Fe2PdAl2B2(100) [#65], 7.2 Å film / HISS / calculated band gap 0.00 eV
Sr2TeBr2 [#164] / WC / calculated band gap 2.87 eV
Mg2Sc3Pd4 [P-3m1], (10-10) surface, 7.9 Å film / WC / calculated band gap 0.00 eV
Ba3In2As4(010) [#12], 8.8 Å film / HSE06 / calculated band gap 1.01 eV
BaCaGe [Pnma] / r²SCAN+SOC / calculated band gap 0.47 eV
Hf5CN4(100) [#12], 4.6 Å film / r2SCAN / calculated band gap 0.00 eV
Hf3RhAu2Al3 [#189] / PBEsol / calculated band gap 0.00 eV
La3Zn2Ga(100) [#65], 5.2 Å film / HSE06 / calculated band gap 0.00 eV
MgSc2B6 [#191] / r2SCAN / calculated band gap 0.00 eV
Ti5Se4(110) [#87], 13.6 Å film / r2SCAN / calculated band gap 0.00 eV
Ga2AlInSe2S2 [#8] / HSE06+D3(BJ) / calculated band gap 1.86 eV
GaAlSe3 [#36] / LDA / calculated band gap 1.74 eV
Tl2TaNbO2Br8 [#1] / SCAN+rVV10 / calculated band gap 1.40 eV
Cs2ZnSi(010) [#63], 7.8 Å film / HSE06 / calculated band gap 0.00 eV
Zn2Cd3STe4 [Cm] / GW (G₀W₀@PBEsol) / calculated band gap 1.27 eV
Hf3V3Nb2Co4 [#139] / HSE12s / calculated band gap 0.00 eV